First-principles data

According to ωB97M-V/SMD//B3LYP-D4, GeH2F-SiH3 in an aqueous medium (initial state, bond at the dash not yet attacked) has a Ge-Si Wiberg bond order (bond to the leaving group) of 0.97, an intrinsic atomic orbital (IAO) charge on the Ge center of 0.73 e, a leaving Si atom charge (IAO) of 0.43 e, a highest occupied orbital eigenvalue εH of -10.237 eV and an energy of the lowest unoccupied molecular orbital (which may be diffuse) of 0.957 eV.

At the ωB97M-V/SMD//B3LYP-D4 level, the intermediate in the aqueous oxidation of the Ge-Si bond of GeH2(OH)-SiH3 (a cluster model of SiGe) by H2O2 with NH3 (3 further explicit waters, etchant at 1 mol/L, its parts already together, multistep oxidation; at this point: with the bond whole) shows a Ge-Si Wiberg bond order (bond to the leaving group) of 0.92, an intrinsic atomic orbital (IAO) charge on the Ge center of 0.57 e and a leaving Si atom charge (IAO) of 0.56 e.